Calculated properties

Within r2SCAN+rVV10, Hg2RbCs2Br7 (No. 139) is found to have an E_f of -1.3 eV per atom.

Within r2SCAN, AgPm3O6 (No. 2) is found to have an E_f of -2.8 eV per atom.

Ag2NiCr2S6 (C2/m) was studied in r2SCAN, where its E_f equals -0.6 eV per atom.

Ag4MgBa2Ge3 (No. 115) was studied in r2SCAN, where its E_f equals -0.3 eV per atom.

NH4Zn(NH3)PO4 (P21/c) was studied in r2SCAN+rVV10, where its E_f equals -1.2 eV per atom.

CoMgLa2 (No. 123) was studied in r2SCAN, where its E_f equals 0.0 eV per atom.

Within r2SCAN+U, Ti2LiNaO4 (No. 1) is found to have an E_f of -2.8 eV per atom.

VPu3Na3S8 (No. 166) was studied in r2SCAN, where its E_f equals -1.7 eV per atom.